First-principles data

| crystal | symmetry | system | functional | result | expt. |
|---|---|---|---|---|---|
| Sn2Sr3O7 | Cmc2_1 | carriers: electrons | HSE06 | HSE06 electron effective mass along the lightest direction 0.34 mₑ; HSE06 electron effective mass along the heaviest direction 0.54 mₑ; assured HSE06 electron DOS effective mass 0.40 mₑ; electron Fermi-surface complexity factor calculated with the HSE06 hybrid functional 1; assured electron complexity factor (HSE06) 1; smallest HSE06 direct gap between the first and second conduction bands near the band edge 1.8 eV | - |
| TiIBr | R3m | - | HSE06+D3 | E_form -1.19 eV per atom | - |
| PtCoP(011) surface | Pmn2_1 | non-spin-polarized | r2SCAN | surface formation energy 1.63 J m-2 | - |
| LiSrAs | Pnma | (013) surface | r2SCAN+rVV10 | surface formation energy 0.88 J m-2 | - |
| CuVMo3S8 | Pnma | - | r2SCAN | E_form -0.92 eV per atom | - |
| IrTi4Se8 | P-3m1 | - | r2SCAN | E_form -1.13 eV per atom | - |
| MgAg2I4 | I-4 | - | HSE06 | calculated energy band gap 3.48 eV | - |
| GaBi3O6 | Cmc2_1 | - | HSE06 | calculated min. direct gap 3.79 eV | - |
| alpha-copper indium selenide | - | - | r2SCAN | density 5.68 g/cm^3; decomposition energy ΔEd (compound minus competing phases) -35 meV per atom; cohesive energy per atom 3.40 eV per atom | density 5.77 g/cm³ (chalcopyrite), cohesive energy 3.239 eV per atom (mass spectrometry) |
| SnCoWTa(110) surface | I4/mmm | slab: large | RPBE | RPBE ΔE_ads(*H) -0.69 eV | - |
| BeSi3O7 | Aem2 | - | HSE06 | volume 12.3 Å³ per atom | - |
| YTeCl | Pnma | - | r2SCAN+rVV10, with faces that a learned potential relaxed and DFT didn't | E_form of a 5 nm particle from MLFF-relaxed slabs not re-relaxed in DFT -1.944 eV per atom | - |